Within harmonic transition-state theory on RPBE//rev-vdW-DF2, the reaction Ni(tmeda)Cl2* → Ni(tmeda)Cl* + Cl* on Ni/Si-terminated NiSi(111) precovered with 2.6 H per nm² (1.54 nm² cell, tmeda: tetramethylethylenediamine) (remark: any barrier to entering the layer is left out; may be too fast, as any rise to the separated fragments isn't counted; may be bound too weakly, as this method favours another spin) is found to have a log10(reaction probability per collision from the gas) at 300 °C, site blocking by the layer ignored of -5.8. a single H adatom on Ir(110) was studied in transition-state theory on RPBE with PBEsol's prefactor (remark: the same calculation in r2SCAN+rVV10 missed its lab check on barriers; only a scale, as the barrier is under 3 kT), where its k_hop per path along the easiest direction (T = 250 °C) equals 1.2e+12 s⁻¹ and its k_hop per path along the easiest direction (T = 400 °C) equals 2.2e+12 s⁻¹. gaseous AlCl(NH2)2 (name: diamidochloroaluminium) was studied in G0W0@ωB97X-D3(BJ)//ωB97X-D3(BJ), where its BE of occupied level 1 (levels counted from the highest, degeneracies grouped) equals 9.9 eV. Within RPBE, PtCoO₂ (R3̄m) (delafossite, uniaxial stress state, pulled along [101̄0], other stress components fully relaxed) is found to have a true stress at 15% tensile strain of 25.1 GPa, a true stress at 17.5% tensile strain of 25.3 GPa, a true stress at 18.8% tensile strain of 25.0 GPa and a true stress at 20% tensile strain of 24.3 GPa. Within PBEsol ΔSCF on r²SCAN+rVV10 geometries, a surface O atom (bonded to 2 Hf, and to Hf of the adsorbate; 0.5 Å below the adsorbate-free surface's top heavy atom; one of 3 alike) beside the adsorbed product of the step O-H* + O-HfCl3* → (O)2HfCl2* + HCl (earlier: HfCl4 binds at O-H and loses Cl as HCl) on surface-hydroxylated m-HfO₂(001) (7.6 OH_br/nm²) (coverage = 0.95/nm2) (remark: its lab check passed, but had no case like this; the product may have lower forms) is found to have an O 1s binding energy (referenced to the vacuum level of the adsorbate-free surface, calibrated to one measured line) of 535.64 eV and an E_B(O 1s) − E_B(substrate O 1s) of 0.23 eV. Within G0W0@ωB97X-D3(BJ)//ωB97X-D3(BJ), gaseous SeCl(SMe) (name: chloro(methanethiolato)selenium) is found to have a BE of occupied level 7 (levels counted from the highest, degeneracies grouped) of 14.2 eV, a BE of occupied level 8 (levels counted from the highest, degeneracies grouped) of 15.5 eV and a BE of occupied level 9 (levels counted from the highest, degeneracies grouped) of 19.6 eV. a •N≡Si2Ga dangling bond with an added F, near the interface of Si₃N₄ on polar-face GaN (Ga-face (0001) GaN/a-Si₃N₄ interface 1, 1.1 Å into the Si₃N₄) was studied in HISS (remark: one site in one model; the site was built around H, so may be tight; a lower structure may be missing; a nearby site is lower; a lower state of another sort isn't counted; the defect moves or rebonds away from this site; not checked against measurements), where its E_b(F) at constant q = 0 (vs. free F atom, E_b > 0 means bound) equals 1.18 eV. Si3Ge (P-4m2) with Be on 6.25% of the Ge sites (7.5×10²⁰ cm⁻³) (ordered alloy, periodic array of neutral dopants, at the undoped r2SCAN lattice, no spin-orbit coupling) was studied in LAK on r²SCAN geometries (remark: not checked against measurements), where its distance of E_F below the VB edge equals 0.398 eV and its distance of the Fermi level below the bottom of the conduction band equals 1.249 eV. Within r2SCAN, self-trapped holes (a peroxide at charge +2) in amorphous Ga-Zn oxide (Ga:Zn = 1:5) (around an O site at the top of the valence band (atoms within a few Å), original neighbours Ga 1.89 Å, Zn 2.02 Å, Zn 2.08 Å, Zn 2.16 Å, Fermi energy at the conduction-band minimum, against the pristine film) (remark: a learned potential made the glass; not checked against measurements, and a related check on crystals missed; one site in one model) is found to have an energy of formation for charge state +2 of 2.54 eV. An O atom (neighbours Zn at 1.94 Å (which has 4 O), Zn at 1.94 Å (4 O), Zn at 2.10 Å (5 O), In at 2.23 Å (6 O)) in amorphous In-Zn oxide (In:Zn = 1:5) (defect-free, quenched sample 3, 1 eV broadening, energy scale calibrated to ZnO's measured peak) was studied in r²SCAN with half a core hole (remark: such values missed their lab check; a learned potential made the glass), where its O K-edge absorption onset at a cross section of 0.25 Mb equals 531.99 eV, its center of mass of the O K-edge XAS spectrum between 528 and 548 eV equals 538.65 eV, its O K-edge NEXAFS peak position (1st of 3) equals 534.6 eV, its O K-edge absorption peak energy (2nd of 3 peaks) equals 537.1 eV and its position of the 3rd of 3 oxygen K-edge X-ray absorption peaks equals 543.2 eV. Within PW6B95-D3(BJ)//ωB97X-D3(BJ), the gas-phase silylation reaction MoOF₄ + Si₂Cl₆ → MoO(SiCl₃)F₃ + SiCl₃F (remark: not checked against measurements) is found to have an activation enthalpy at 298 K relative to the separated reactants on the singlet surface of 128.7 kJ mol⁻¹. Within PBE0-D3(BJ)//ωB97X-D3(BJ), the post-reactive complex for MoF₆ + GeH₄ → MoHF₅ + GeH₃F (ligand exchange, gas phase) (singlet spin state) (remark: not checked against measurements) is found to have a H − H(separated reactants) at 298 K of 36.5 kJ mol⁻¹.